Task: estimate the GGA-PBE result for Cu3Zr2Zn intermetallic (space group No. 164) (remark: doubtful: it includes the strain energy of another functional's geometry).
Answer: enthalpy of mixing ΔH_mix from the Pm-3m end members CuZr and CuZn -58.32 meV/atom